Compound & Symmetry & Theory & Formation energy referenced to the I4/mmm phases of Cd3F2Br4 and Cd3F2Cl4 [meV atom⁻¹] \\
\hline
Cd3F2BrCl3 & Fmm2 & DFT-PBE & 0.375 \\